| formula | case | functional | remark | C_Q(¹¹⁵In) [MHz] | EFG asymmetry parameter η |
|---|---|---|---|---|---|
| a-InGaZnO$_4$ (cooling rate 3 K/ps) | In atom (neighbours O at 2.07, 2.08, 2.14, 2.21, 2.38 and 2.38 Å; nearest metal Zn at 3.07 Å; 2.69 Å from the defect) at interstitial H (charge +1; as a hydroxyl; nearest metals Ga at 2.5 Å, Ga at 2.5 Å, In at 2.7 Å, In at 2.7 Å and In at 3.0 Å) | HSE06 on r²SCAN geometries | such values missed their lab check, which had only other elements; a learned potential made the glass | 304 | 0.28 |